DFT-r2SCAN predicts that an O atom (bonded to 2 In and 1 Ga; 2.96 Å from the defect) at an O vacancy (charge 0; the missing O was bonded to 3 In and 1 Zn; nearest metals In at 2.0 Å, In at 2.1 Å, Zn at 2.5 Å, In at 2.7 Å and Zn at 2.9 Å) in amorphous InGaZnO_x (In/Ga/Zn molar ratio 3/1/1) (remark: such values missed their lab check; a learned potential made the glass; it may ionize in a larger cell; the sign means little, as η is near 1) has a ¹⁷O NMR quadrupolar coupling parameter C_Q of -3.76 MHz and a η$_{Q}$ of 0.99.